DFT results

crystal, system, theory, remark, result
(0001)-oriented β-Si3N4 with 6.0 NH2 and 6.0 NH surface species per nm², "band of the Hf-N stretch of NH2 bonded to Hf (mixed with the rock of NH2 bonded to Hf and Si; one mode per cell) at the reacting site after the step N-HfCl3* + NH3 → N-HfCl2(NH2)* + HCl (earlier: HfCl4 binds at N-H and loses Cl as HCl), cell area 1.5 nm²", PBEsol, "not checked against measurements; the product may have lower forms; less sure, as it couples to atoms that were held", absolute IR intensity A per cell (E-field perpendicular to the surface) 2.1 km/mol
a-SiO2 (4.1 OH/nm²), "band of the antisymmetric Si-C stretch of CH3 bonded to Si (mixed with the rock of CH3 bonded to Si; skeletal bend at Si bonded to two C, N and O; one mode per cell) at the reacting site after the step O-H* + SiMe3(NC4H8) → O-SiMe2(NC4H8)* + CH4, cell area 1.5 nm²", r2SCAN+rVV10, "not checked against measurements; one small patch, and a learned potential made the glass; the product may have lower forms", absolute IR intensity A per cell (E-field perpendicular to the surface) 2.9 km/mol
clean Si0.5Ge0.5(001)-2×1, "band of the rock of SiH3 bonded to Si (2 modes per cell) at the reacting site after the step Si2H6(g) → Si2H5* + H* (at the two atoms of one dimer (bare Si and bare Si)), 2.5 nm² cell", PBEsol, "not checked against measurements; the product may have lower forms; rough, from few k-points", in-plane IR intensity per cell (x + y) 130 km/mol
"Ge(100)-(2×1), with one SH and one H on each dimer, and every SH on the same side of the row", "band of the antisymmetric Hf-N stretch of N bonded to two C and Hf (mixed with the rock of CH3 bonded to N; symmetric N-C stretch of CH3 bonded to N; one mode per cell) at the reacting site after the step S-H* + Hf(NMe2)4 → S-Hf(NMe2)3* + HNMe2, 1.3 nm² cell", PBEsol, not checked against measurements; the product may have lower forms, absolute IR intensity A per cell (E-field perpendicular to the surface) 5.8 km/mol